With r²SCAN, we obtain for an arsenic dopant on a nitrogen site (AsN) in GaN (charge 0, atom: N with 4 Ga at 1.96 Å, 5.2 Å from the defect) a ground-state partial charge on nitrogen from Bader analysis of -1.63 e and a shift in the QTAIM atomic charge of N from its value in the defect-free crystal of -0.02 e.